DFT results

When Ba2CuSi2O7 [P-421m] is calculated with HSE06, the K0 is 92 GPa.

When Mo3Zn2N [P4132] is calculated with PBEsol, the K0 is 247 GPa.

We ran PBEsol on AuAsTe4 [C2/m] and found that its K0 is 71 GPa.

We ran r²SCAN on CoAu5In4 [Cm] and found that its K0 is 101 GPa.